DFT results

crystal	space group	system	functional	remark	lowest resonant phonon-scattering frequency, sharp or broad, from the scattering phase shifts [THz]
4H-SiC	P63mc	Co on Si's site, 4H polytype, hexagonal (h) Si site, charge -2, 3 unpaired electrons	HSE06 (partly with r2SCAN force constants) + T-matrix	not checked against measurements; the defect's scattering is probably a little low; a charged defect's resonance can depend on the cell's size; leaves out scattering by the defect's spin or reorientation; from a small supercell, whose images affect the defect strongly	6.0
ZnInGaO4	R3m	Zr on Ga's site, ordered model, charge +1	PBEsol (partly with r2SCAN force constants) + T-matrix	not checked against measurements; the defect's scattering is probably a little low; a charged defect's resonance can depend on the cell's size; the real, disordered material conducts heat much less well	2.9